| formula | symmetry | method | net spin moment [Bohr magnetons per atom] |
|---|---|---|---|
| LaScPt2 | No. 63 | r2SCAN | 0.00 |
| CsKAu2Cl6 | No. 8 | HSEsol | 0.00 |
| Ti3ZnC | No. 221 | r2SCAN | 0.00 |
| KTlGe2I6 | No. 225 | r2SCAN | 0.00 |
| LiAg2NiSbO5 | No. 12 | r²SCAN+U | 0.00 |
| BaCu5Ge3 | No. 63 | r2SCAN | 0.00 |
| LiLuPb | No. 194 | r2SCAN | 0.00 |
| Si | No. 122 | r2SCAN | 0.00 |